First-principles data

Task: estimate the SevenNet-0 (machine-learned potential) result for Cu₂ScLaO₄ (space group C2/m, No. 12).
Answer: Hill shear modulus 26.94 GPa, Young's modulus (Voigt–Reuss–Hill average) 74.46 GPa, polycrystalline Poisson's ratio ν (Hill average) 0.382, longitudinal wave speed cL in a polycrystal 5.320 km/s, transverse elastic wave velocity in the polycrystal 2.326 km/s and Debye characteristic temperature from elastic data 312.8 K

Task: estimate the MACE-MPA-0 (machine-learned potential) result for Nb₂SrBaO₆ (space group P4/mmm, No. 123).
Answer: Hill shear modulus 72.53 GPa, Young's modulus (Voigt–Reuss–Hill average) 189.4 GPa, C11 310.0 GPa, C12 90.99 GPa, C13 88.87 GPa and C33 307.8 GPa